hexagonal AgGdO2 (No. 194) was studied in r2SCAN, where its mean atomic volume equals 17.2 Å^3/atom.